| Compound | System | Theory | Remark | log10 of the rate constant in s⁻¹ at 100 °C | log10 of the rate constant in s⁻¹ at 200 °C | log10 of the rate constant in s⁻¹ at 300 °C | log10 of the rate constant in s⁻¹ at 400 °C |
|---|---|---|---|---|---|---|---|
| Si(100)-(2×1) with OH-Si-Si-H dimers, all oriented the same way along the row | reaction O-H* + O-HfCl3* → (O)2HfCl2* + HCl (later ligand exchange; following O-H* + HfCl4 → O-HfCl3* + HCl; the grafted Hf is bonded to one O and one OH of the surface), periodic surface cell, 1.18 nm² | transition-state theory on r2SCAN+rVV10 | this method missed its lab check on barriers; the products lie above the transition state | 5.4 | 6.8 | 7.8 | 8.5 |